First-principles data

Calculations on α-stannous oxide [P4/nmm] with DFT-PBEsol yield a D(E) averaged from about 0.4 eV below to about 0.4 eV above E_F of 0.053 states/eV per atom.
Calculations on Mn_{Ti} in NbTiSi2As2 [P4mm] (1/4 substitution) with AM05 yield a D(E) averaged from about 0.4 eV below to about 0.4 eV above E_F of 0.341 states/eV per atom, a spin polarization near E_F of 7.47 %, a total spin moment per cell of 1.361 Bohr magnetons and a highest spin moment of any atom of 1.697 Bohr magnetons.
With DFT-PBEsol, we obtain for Li_{Pt} in L10 PtNi (1/16 substitution) a D(E) averaged from about 0.4 eV below to about 0.4 eV above E_F of 1.466 states/eV per atom, a spin polarization near E_F of -32.88 %, a total spin moment per cell of 15.36 Bohr magnetons and a highest spin moment of any atom of 0.687 Bohr magnetons.
With hybrid DFT (HSE06), we obtain for Sn3Ge4 [P-1] a D(E) averaged from about 0.4 eV below to about 0.4 eV above E_F of 0.034 states/eV per atom.
Calculations on Cu2La2O5 [Pbam] with HSE12s yield a D(E) averaged from about 0.4 eV below to about 0.4 eV above E_F of 0.181 states/eV per atom.
With r²SCAN+SOC, we obtain for N_{i}[0] in BiCu2Sc2 [P4/mbm] (30-atom host supercell) a D(E) averaged from about 0.4 eV below to about 0.4 eV above E_F of 0.466 states/eV per atom.
Calculations on Sn4In2CuPd [P2/m] with DFT (r2SCAN) yield a D(E) averaged from about 0.4 eV below to about 0.4 eV above E_F of 0.437 states/eV per atom.
With hybrid DFT (HSE06), we obtain for Sn_{Si} in PtMgSi [Pnma] (1/16 substitution) a D(E) averaged from about 0.4 eV below to about 0.4 eV above E_F of 0.235 states/eV per atom.
Calculations on Ti3Sb [I4/mcm] with r²SCAN+SOC yield a D(E) averaged from about 0.4 eV below to about 0.4 eV above E_F of 0.979 states/eV per atom.
Calculations on V_{O}[0] (5-fold site) in WCuBa2O6 [I4/mmm] (30-atom host supercell) with DFT-PBEsol yield a D(E) averaged from about 0.4 eV below to about 0.4 eV above E_F of 0.195 states/eV per atom, a total spin moment per cell of 0.010 Bohr magnetons and a highest spin moment of any atom of 0.350 Bohr magnetons.
Calculations on V_{Ru}[0] in Zn2RuY [I4/mmm] (32-atom host supercell) with hybrid DFT (HSE06) yield a D(E) averaged from about 0.4 eV below to about 0.4 eV above E_F of 0.326 states/eV per atom.
With DFT (r2SCAN), we obtain for Cd_{In} in InRuMg2 [P6_3/mmc] (1/8 substitution) a D(E) averaged from about 0.4 eV below to about 0.4 eV above E_F of 0.506 states/eV per atom.
With hybrid DFT (HSE06), we obtain for Pb substituting for In (8-fold site) in La3Zn8In3 [C2/m] (1 in 6) a D(E) averaged from about 0.4 eV below to about 0.4 eV above E_F of 0.415 states/eV per atom.
With DFT (r2SCAN), we obtain for W_{Nb} in A15 RhNb3 (doped with 16.7% tungsten) a D(E) averaged from about 0.4 eV below to about 0.4 eV above E_F of 0.904 states/eV per atom.
With DFT (r2SCAN), we obtain for Fe2AlGe [Pm-3m] a D(E) averaged from about 0.4 eV below to about 0.4 eV above E_F of 0.868 states/eV per atom.
With hybrid DFT (HSE06), we obtain for Ga_{Zn} in ZnRhIrTa [I-4m2] (doped with 12.5% gallium) a D(E) averaged from about 0.4 eV below to about 0.4 eV above E_F of 0.234 states/eV per atom.
With SG4, we obtain for Ni_{Cu} (site 3 of 4) in AlCu4Ag2 [R3m] (doped with 6.25% nickel) a D(E) averaged from about 0.4 eV below to about 0.4 eV above E_F of 0.316 states/eV per atom.
Calculations on V_{Ti}[0] (site 1 of 2) in MoNbTi6C4 [R3m] (24-atom host supercell) with hybrid DFT (HSE06) yield a D(E) averaged from about 0.4 eV below to about 0.4 eV above E_F of 0.441 states/eV per atom.
Calculations on Y_{Ba} in BiBa4Se2 [I4_1/amd] (1/16 substitution) with WC yield a D(E) averaged from about 0.4 eV below to about 0.4 eV above E_F of 0.664 states/eV per atom.
With HISS, we obtain for Rh2Ta [C2/m] a D(E) averaged from about 0.4 eV below to about 0.4 eV above E_F of 0.541 states/eV per atom.
Calculations on Sb_{Ge} (9-fold site) in CoWGe [P31m] (1/9 substitution) with DFT (r2SCAN) yield a D(E) averaged from about 0.4 eV below to about 0.4 eV above E_F of 0.663 states/eV per atom, a spin polarization near E_F of -29.06 %, a total spin moment per cell of 13.31 Bohr magnetons and a highest spin moment of any atom of 1.179 Bohr magnetons.
With hybrid DFT (HSE06), we obtain for Mg_{Ti} (site 1 of 6) in Magnéli phase Ti5O9 (1/10 substitution) a D(E) averaged from about 0.4 eV below to about 0.4 eV above E_F of 0.110 states/eV per atom, a spin polarization near E_F of 64.40 %, a total spin moment per cell of 2 Bohr magnetons and a highest spin moment of any atom of 0.446 Bohr magnetons.
Calculations on Ca2Au4InAl3 [P-4m2] with HSE12s yield a D(E) averaged from about 0.4 eV below to about 0.4 eV above E_F of 0.346 states/eV per atom.
With DFT-PBEsol, we obtain for Ti3Ge [Cmcm] a D(E) averaged from about 0.4 eV below to about 0.4 eV above E_F of 1.102 states/eV per atom.